crystal & space group & system & method & remark & result \\
\hline
AlN(0001) slab in which three of every four top aluminum atoms carry NH$_{2}$ and the fourth carries NH$_{3}$ & - & reaction N-H* + MoOF4 → N-MoOF3* + HF, supercell area of 1.00 nm² & rev-vdW-DF2//r²SCAN+rVV10 & r2SCAN+rVV10 missed its lab check on barriers; an unconfirmed saddle; other bonds change too; the polar slab has an unscreened field; the saddle may be that of another motion & transition-state energy relative to the separated reactants -0.26 eV \\
TiN(001)/a-HfO$_{2}$/TiN(001) stack with 5.2 extra O atoms per nm² & - & O atom (bonded to 1 B at 1.38 Å and 2 Hf at 2.15 to 2.26 Å; bonded to the added B; 3.5 Å into the amorphous HfO2 from the electrode's outer plane) at interstitial B (2.4 Å into the amorphous HfO2 from the electrode's outer plane) in a stack & r2SCAN meta-GGA & one small model of the interface; the stack has a lower, rebuilt form; includes a wider rearrangement of the stack & ground-state net Bader charge on the oxygen atom -1.54 e; electron accumulation on the atom upon its core ionization, counted over bands within approx. 1 eV of the Fermi level 0.00 \\
silver & Fm$\bar{3}$m & In_Ag–Pd_Ag defect pair, cell with 108 lattice sites, actual separation 4.12 Å, nominal site separation 4.11 Å, 4 mutual host neighbours & RPBE on rescaled r²SCAN geometries & the same calculation in r2SCAN missed its lab check on indium's pairs in Cu and Ag; may not be converged with the k-mesh & binding energy (positive for attraction) -0.026 eV \\
gaseous CuCp(C2Me2) & - & name: (2-butyne)(cyclopentadienyl)copper & r²SCAN-D4//ωB97X-D3(BJ) & not checked against measurements; the ion is at best metastable & anion vertical electron detachment energy (VEDE) 2.09 eV \\
a-Si$_{3}$N$_{4}$ surface bearing 4.3 NH$_{2}$ groups and 4.3 NH groups per nm² & - & reaction N-H* + Ru(tmm)(CO)3 → N-Ru(CO)3(tmm·H)* (Ru(tmm)(CO)3 = tricarbonyl(trimethylenemethane)ruthenium) at a full inhibitor layer of dichlorodimethylsilane (bound by SiMe2Cl2 + H* → SiC2H6Cl* + HCl; 2.6 per nm²), supercell area of 1.16 nm² & HSE06-D3(BJ)//r²SCAN+rVV10 & not checked against measurements; its edge-sharing tetrahedra may be unusually reactive; one patch of a glass that a learned potential made; the slab has a lower form & reaction energy with the products still adsorbed, referenced to the separated reactants 2.12 eV \\
gas-phase dissociation Cu(O2CH)⁻ (rearranged) → Cu⁻ + O2CH & - & - & ωB97M-V//ωB97X-D3(BJ) & not checked against measurements & D(0 K) 3.73 eV \\
polar orthorhombic ZrO$_{2}$ (No. 29) with Al on 6.25% of cation sites, filling adjacent cation planes perpendicular to the b axis one after another, and compensating vacancies on 1.56% of O sites & - & Zr$_{30}$Al$_{2}$O$_{63}$ supercell, zero stress & r²SCAN+rVV10 & - & mean Born effective charge on Al atoms 3.31 e; mean Born effective charge on Zr atoms 5.33 e; mean Born effective charge on O atoms -2.64 e \\
CH$_{3}$CH(CH$_{3}$)CH$_{3}$* → CH$_{3}$C(CH$_{3}$)CH$_{3}$* + H* on Ru(0001) & - & - & harmonic transition-state theory on rev-vdW-DF2 & this method missed its lab check on barriers & log10 of the forward rate coefficient in s⁻¹ at 200 °C 5.5; log10 of the forward rate coefficient in s⁻¹ at 300 °C 6.8; log10 of the forward rate coefficient in s⁻¹ at 400 °C 7.6; common logarithm of the rate constant of the back reaction in s⁻¹ per site, at 300 °C and unit coverages 6.7; log10 of the probability of reaction per surface impingement from the gas at 300 °C -4.0 \\